Computed values

Task: estimate the r²SCAN with a full core hole result for an O atom (neighbours Zn at 1.99 Å (which has 4 O), In at 2.09 Å (5 O), In at 2.14 Å (5 O), In at 2.21 Å (6 O)) in amorphous oxide of In and Zn in the atomic ratio 2:1 (defect-free, melt-quenched sample 6, broadened by 1 eV, energy scale aligned to the experimental peak of ZnO) (remark: not checked against measurements; a learned potential made the glass).
Answer: O K-edge XAS peak cross-section (1st of 3 peaks) 0.78 Mb, O K-edge XANES peak height (absolute cross section, 2nd of 3 peaks) 0.93 Mb and O K-edge NEXAFS cross section at the 3rd of 3 maxima 0.90 Mb

Task: estimate the LAK with a full core hole on r²SCAN geometries result for an O atom (neighbours In at 2.05 Å (which has 5 O), Zn at 2.05 Å (4 O), Zn at 2.06 Å (4 O), In at 2.16 Å (5 O); 2.5 Å from the defect) at an O vacancy (charge +2; the missing O was bonded to 2 In and 2 Zn; nearest metals In at 2.3 Å, In at 2.5 Å, Zn at 2.5 Å, Zn at 2.7 Å and Zn at 2.8 Å) in amorphous phase of In-Ga-Zn-O with 5:1:3 cation stoichiometry (broadening width 1 eV, energies corrected to reproduce the experimental peak in ZnO) (remark: not checked against measurements; a learned potential made the glass; includes a lasting rearrangement of the glass).
Answer: O K-edge XAS peak cross-section (1st of 4 peaks) 0.99 Mb, O K-edge XANES peak height (absolute cross section, 2nd of 4 peaks) 1.05 Mb, O K-edge NEXAFS cross section at the 3rd of 4 maxima 0.68 Mb and σ_abs at the 4th of 4 O K-edge maxima 0.63 Mb